O adsorbed on clean cubic TaN(100), coverage 5.2 nm⁻², reaction 1/2 O2(g) → O(surface), lateral cell area of 0.77 nm² / RPBE//r²SCAN+rVV10 (remark: not checked against measurements; a rebuilt layer, which a real surface needn't reach; the starting surface has a lower form) / mean differential reaction energy over the range from zero to this coverage -3.83 eV / mean energy change of the reaction on going from 2.6 nm⁻² to this coverage -4.06 eV
rearranged form of amorphous InGaZnO4 with OH, then modified (added HCl: 6.9 per nm²), recoil ejection of ZnCl2 from the surface, kick along the outward normal to the group ZnCl2 as a whole, which has 2 Zn-Cl bonds to the surface and whose Zn lies 2.13 Å below the highest atom, 1.16 nm² cell at 0 K, one trajectory after a recoil of 2.843 eV / r²SCAN molecular dynamics (remark: may be off, as the trajectory didn't conserve energy well; a learned potential made the glass) / Δz(ZnCl2, t = 26.8 fs) 0.520 Å / Δz(ZnCl2, t = 55.3 fs) 1.01 Å / Δz(ZnCl2, t = 92.8 fs) 1.51 Å / Δz(ZnCl2, t = 140.8 fs) 2.01 Å / Δz(ZnCl2, t = 202.3 fs) 2.51 Å / Δz(ZnCl2, t = 271.3 fs) 3.01 Å
amorphous InZnO_x (In/Zn = 2/1), O atom (bonded to 3 In and 1 Zn at 2.04 to 2.23 Å), defect-free, melt-quenched sample 7 / r²SCAN with semicore states (remark: such values missed their lab check; a learned potential made the glass) / electric quadrupole coupling constant C_Q of the O-17 nucleus 2.28 MHz
amorphous SiO2 with 4.1 Si-CH3 per nm², F atom (bonded to C of the surface) of reacted ClF3 (split into ClF (with no bond to the surface), CH3F (with CH3 from the slab, with no bond to the surface) and F (on Si)), coverage 0.69 per nm² / HSE06 ΔSCF on r²SCAN+rVV10 geometries (remark: not checked against measurements; one small patch, and a learned potential made the glass; other products may be lower) / F 1s CLS relative to gas-phase ClF3 (F bonded to Cl, averaged over 3 atoms) -1.97 eV
β-Si3N4(0001) functionalized with NH2 at 6.0/nm² and NH at 6.0/nm², band of the antisymmetric deformation of CH3 bonded to C (4 modes per cell) at the reacting site after the step Ru(dmbd)(CO)3 → Ru(dmbd)(CO)2* + CO (dmbd = 2,3-dimethylbutadiene), lateral cell size 1.5 nm² / r²SCAN+rVV10 (remark: such values missed their lab check in r2SCAN+rVV10; the product may have lower forms) / lowest harmonic frequency in the band 1449 cm^-1 / ω_harm (highest mode of the band) 1480 cm^-1
cubic scandium oxide in Ia-3, no. 206, Br_{O} center, growth conditions chosen to minimise the dopant's formation energy, chemical potentials of -2.74 eV (Br) and -6.43 eV (O) referenced to the elements / r²SCAN with HSE06 band edges (remark: not checked against measurements) / E_form at the VBM (q = +3) -2.27 eV / E_form at the VBM (q = +2) -1.91 eV / E_form at the VBM (q = +1) -1.23 eV / E_form at the VBM (q = 0) 3.59 eV / E_form at the VBM (q = -1) 8.76 eV / formation energy with the Fermi level at midgap 1.61 eV
reaction Rh(cod)(Cp)* → Rh(Cp)* + cod* on Rh(211) precovered with 7.9 O per nm², 1.78 nm² cell, cod: 1,5-cyclooctadiene / rev-vdW-DF2 (remark: this method missed its lab check on clean surfaces' barriers; DFT didn't follow the whole path) / TS energy vs. gas-phase reactant -0.02 eV
aminated monoclinic HfO2(001), with 3.8 bridging NH2 and 3.8 bridging OH per nm², O atom (bonded to 2 H, and to Hf of the surface; donating an H bond to O) of intact adsorbed H2O, coverage 0.95 per nm² / HSE06 ΔSCF on r²SCAN+rVV10 geometries (remark: not checked against measurements; the surface is metastable, as it has a lower form; at best metastable, as a reacted form is lower) / O 1s XPS peak shift in binding energy, referenced to O with 2 bonded H neighbours in H2O vapour -1.26 eV
bare (111) facet of bixbyite-structured Y2O3, ligand transfer O* + Hacnac → O-H* + acnac* (acnac = 4-iminopent-2-en-2-olate), which hands acnac to a top Y atom (originally bonded to 5 O), lateral cell area of 1.94 nm² / ωB97M-V//r²SCAN+rVV10 (remark: not checked against measurements) / adsorption energy E_ads prior to reaction, with negative values for exothermic adsorption -2.00 eV
reaction N2H4* → 2 NH2* on Ru(0001) precovered with 1.3 chd per nm², 1.59 nm² cell, chd: 1,3-cyclohexadiene / optB88-vdW//rev-vdW-DF2 (remark: the same calculation in rev-vdW-DF2 missed its lab check on clean surfaces' barriers; the search may have missed a lower arrangement of the layer) / activation barrier relative to the adsorbed reactant 0.21 eV / reverse barrier referenced to the products adsorbed separately 2.03 eV
Sr5Sn4O13 in Cmc21, no. 36 / GGA-PBEsol (remark: not checked against measurements) / ε(0) (at 0 K) 16.5
Zn2SnO4 (P4122) with Ga at 1.5×10²¹ cm⁻³ on 6.25% of Zn sites, periodic neutral impurity centers of point group 2, first coordination shell of 6 O, pristine r2SCAN lattice vectors, non-SOC calculation / LAK on r²SCAN geometries (remark: the same calculation in HSE06 missed its lab check; another form is close in energy, and other methods may prefer it) / EF − EV 3.592 eV / increase in the optical gap ΔEg,opt 1.324 eV / electron Drude effective mass 0.467 m0 / bare plasma frequency ωp 2.13 eV
zinc blende silicon carbide, Zn_{Si} center, 3C polytype, charge 0, spin 1, about C3v symmetry, nucleus: C with 4 Si at 1.89 to 1.90 Å, 2.96 Å from the atom with the most spin, mean of 6 alike / r²SCAN on HSE06 geometries (remark: in a test radical the isotropic part was over 25% off the all-electron value) / ¹³C isotropic hyperfine parameter a_iso 7.00 MHz / ¹³C anisotropic hyperfine parameter b (A∥ = a + 2b) 2.74 MHz
reaction Co(CH2CHCH2)(CO)3(g) + 1/2 CH3CH(CH3)OH(g) → Co(s) + 1/2 CH3C(CH3)O(g) + 3/2 CH2CCH2(g) + 3/2 CO2(g) / ωB97M(2) with measured sublimation enthalpies (remark: the same calculation in ωB97M-V missed its lab check) / ΔH_rxn(298 K) 3.74 eV
TiSi2 in Cmcm, Y migration by the vacancy mechanism, on Ti's site, paired with a vacancy of Ti, axes a < c < b / RPBE on r²SCAN geometries (remark: the same calculation in r2SCAN missed its lab check; an upper bound) / activation energy of diffusion at a fixed vacancy concentration 5.14 eV
diamond(100)-(2×1), with one H on each dimer atom, after replacing 15.8 H per nm² by F, removal of one surface atom as CF(g), lateral cell area of 1.01 nm² / rev-vdW-DF2//r²SCAN+rVV10 (remark: not checked against measurements; an upper bound) / lowest-energy removal cost among the sites examined, any ligands taken off the surface 8.46 eV